| Crystal | Symmetry | System | Theory | Remark | Result |
|---|---|---|---|---|---|
| BaCoS<sub>2</sub>O<sub>8</sub> | C2/m, monoclinic | neutral He interstitial defect, supercell size: 36 atoms | r2SCAN+rVV10 | - | net spin magnetisation per cell 9 Bohr magnetons; max. atomic spin moment m<sub>s</sub> 2.666 Bohr magnetons |
| chalcopyrite AgAlSe<sub>2</sub> | - | Co at the Al position, 6.25% Co doping | r2SCAN | - | net spin magnetisation per cell 4 Bohr magnetons; max. atomic spin moment m<sub>s</sub> 2.511 Bohr magnetons |
| zinc tungsten oxide (ZnWO<sub>4</sub>) | P2/c, monoclinic | B at the Zn position, substitution level 1/4 | PBEsol | - | net spin magnetisation per cell 1 Bohr magnetons; max. atomic spin moment m<sub>s</sub> 0.396 Bohr magnetons |
| cadmium tin arsenide (CdSnAs<sub>2</sub>) | P-4m2, tetragonal | neutral vacant Cd site, supercell size: 32 atoms | HSEsol | - | net spin magnetisation per cell 0.000 Bohr magnetons; max. atomic spin moment m<sub>s</sub> 0.000 Bohr magnetons |
| gamma-Ge<sub>3</sub>N<sub>4</sub> | Fd-3m, cubic | Na at the Ge position (6-fold site), substitution level 1/12 | PBEsol | doubtful: the moment doesn't fit the electron count, so bands are partly filled on this k-mesh | net spin magnetisation per cell 1.173 Bohr magnetons; max. atomic spin moment m<sub>s</sub> 0.305 Bohr magnetons |
| YbBO3 | R-3c | Si substituting for B, 1 in 8 | SOGGA11 | 4f levels left out; 4f moments left out | net spin magnetisation per cell 1 Bohr magnetons; max. atomic spin moment m<sub>s</sub> 0.246 Bohr magnetons |
| Ga<sub>7</sub>As<sub>6</sub>Sb | Cm, monoclinic | neutral vacant Ga site (site 2 of 7), supercell size: 42 atoms | HSE06 | - | net spin magnetisation per cell 1 Bohr magnetons; max. atomic spin moment m<sub>s</sub> 0.100 Bohr magnetons |
| magnesium iron cobalt oxide (MgFeCo<sub>3</sub>O<sub>8</sub>) | R-3m, rhombohedral | neutral vacant O site (3-fold site), supercell size: 26 atoms | HSE06 | - | net spin magnetisation per cell 7.161 Bohr magnetons; max. atomic spin moment m<sub>s</sub> 3.918 Bohr magnetons |
| In2Al4P3Sb3 | P3m1 | Cd substituting for In (next to 3 P and 1 Sb), 1 in 8 | PBEsol | doubtful: the moment doesn't fit the electron count, so bands are partly filled on this k-mesh | net spin magnetisation per cell 0.555 Bohr magnetons; max. atomic spin moment m<sub>s</sub> 0.066 Bohr magnetons |
| TlGeVCl<sub>6</sub> | P312, trigonal | neutral Li interstitial defect, supercell size: 27 atoms | r2SCAN | - | net spin magnetisation per cell 7 Bohr magnetons; max. atomic spin moment m<sub>s</sub> 2.150 Bohr magnetons |
| Zn<sub>2</sub>SiO<sub>4</sub>-II | - | W at the Si position, substitution level 1/4 | mTASK | - | net spin magnetisation per cell 2 Bohr magnetons; max. atomic spin moment m<sub>s</sub> 1.511 Bohr magnetons |
| potassium bismuth oxide (KBiO<sub>2</sub>) | C2/c, monoclinic | Pb at the Bi position, substitution level 1/8 | PBEsol | - | net spin magnetisation per cell 1 Bohr magnetons; max. atomic spin moment m<sub>s</sub> 0.159 Bohr magnetons |
| Cu3PSe4 | Pmn21 | Co substituting for Cu (site 2 of 2), 1 in 12 | r2SCAN+rVV10 | - | net spin magnetisation per cell 2 Bohr magnetons; max. atomic spin moment m<sub>s</sub> 1.858 Bohr magnetons |
| BeV2O6 | C2 | neutral V interstitial, 36-atom cell | r2SCAN+D3(BJ)-ATM | - | net spin magnetisation per cell 5 Bohr magnetons |
| tungsten aluminum oxide (WAlO<sub>4</sub>) | C2/m, monoclinic | Sc at the W position, substitution level 1/6 | r2SCAN | - | net spin magnetisation per cell 1 Bohr magnetons; max. atomic spin moment m<sub>s</sub> 0.434 Bohr magnetons |
| cubic perovskite SrSiO<sub>3</sub> | - | neutral F interstitial defect, supercell size: 40 atoms | r2SCAN+rVV10 | - | net spin magnetisation per cell 1 Bohr magnetons; max. atomic spin moment m<sub>s</sub> 0.451 Bohr magnetons |